First-principles data

MgGa2GeN4 in I-42m by PBEsol => lowest optical phonon at the zone centre (negative if imaginary) 201.6 cm⁻¹, mean electronic relative permittivity 5.534, long-wavelength refractive index (mean over directions) 2.353
InAu3Sc4 in R-3m, No. 166, at 4.5 GPa by HSE06 => lowest optical phonon at the zone centre (negative if imaginary) 26.13 cm⁻¹
Rb2ZnO2 in Ibam by SevenNet-0 (machine-learned potential) => lowest optical phonon at the zone centre (negative if imaginary) 48.14 cm⁻¹
MoZn3O6 in R3, No. 146, -2% biaxial strain in the (0001) plane by r2SCAN => lowest optical phonon at the zone centre (negative if imaginary) 66.77 cm⁻¹, mean electronic relative permittivity 5.726, long-wavelength refractive index (mean over directions) 2.393, birefringence (extraordinary less ordinary index) -0.058